First-principles data

| Crystal | System | Functional | Remark | Result |
|---|---|---|---|---|
| amorphous Ga2O3 | O atom (of a hydroxyl; neighbours Ga at 1.83 Å (which has 4 O), Ga at 2.03 Å (6 O); H at 0.978 Å; 0.98 Å from the defect) at interstitial H (charge -1; as a hydroxyl; nearest metals Ga at 2.3 Å, Ga at 2.5 Å, Ga at 2.7 Å, Ga at 2.8 Å and Ga at 3.0 Å) | LAK ΔSCF on r2SCAN geometries | a learned potential made the glass; metals trap two of the electrons; includes a lasting rearrangement of the glass; without the cell's charged background, about 0.2 eV higher per unit of positive charge | core-level O 1s binding-energy shift (relative to its element's mean in the defect-free film) 1.05 eV |
| first transition state in the aqueous cleavage of the Ti-O bond of Ti(OSiH3)2(OH)-OSiH3 (a cluster model of a silicate of Ti) by HF2⁻ | 3 further explicit waters, etchant at 1 mol/L, a path on which the metal first binds the new group; at this point: Ti-F forms and H transfer | B3LYP-D4/C-PCM | - | Ti-O distance (bond to the leaving group) 1.851 Å; magnitude of the imaginary frequency 188 cm-1; Ti-F distance (forming bond) 2.542 Å; angle between the forming bond and the bond to the leaving group 84 degrees |
| an extra Mo atom in amorphous Sc2O3 | charge +3, mean over cells' lowest sites | r²SCAN | this method missed its lab check; a learned potential made the glass | distance from Mo to its nearest atom 2.06 Å |
| cubic-phase TaN (100) surface, bare before adsorption, with 5.2 × 10¹⁴ H atoms/cm² adsorbed | periodic surface cell, 0.77 nm² in area | rev-vdW-DF2//r2SCAN+rVV10 | r2SCAN+rVV10's magnetism here may be an artefact; the slab may be too thin; the starting surface has a lower form | work function 5.31 eV; change in work function from the unmodified surface 1.80 eV |
| hydroxylated alpha-Al$_{2}$O$_{3}$ (0001) carrying 15.3 × 10¹⁴ bridging OH/cm² | band of the O-H stretch of hydrogen-bonded OH bonded to two Al (the higher in wavenumber of 2 such; 2 modes per cell) at the reacting site after the step O-H* + MoOCl4 → O-MoOCl3* + HCl, computational cell 1.4 nm² in area | GGA-PBEsol | such values missed their lab check in r2SCAN+rVV10; the product may have lower forms | harmonic wavenumber (intensity-weighted mean) 3515 cm-1 |
| elementary step Al(CH$_{3}$)$_{3}$* → Al(CH$_{3}$)$_{2}$* + CH$_{3}$* on CoAl(110) (Al/Co termination) precovered with 3.3 PF$_{3}$ per nm² | slab area 0.91 × 10⁻¹⁴ cm² per cell | rev-vdW-DF2 | this method missed its lab check on clean surfaces' barriers; no saddle, as the path falls straight to the products; DFT didn't follow the whole path | energy of the proposed path's top relative to the gas-phase reactant -0.70 eV |
| reaction HfCp(NH)Cl* → Hf(HCl)CpN* on Hf/N-terminated HfN(100) | - | r2SCAN+rVV10//rev-vdW-DF2 | the same calculation in rev-vdW-DF2 missed its lab check; probably too high; no saddle, and the path may rise further; a reactant or product has no intact minimum | energy of the proposed path's top above the adsorbed reactant 3.86 eV |
| single Ge adatom on the Ni(100) surface | - | RPBE | not checked against measurements | adsorption energy from the free atom (negative if bound) -4.552 eV |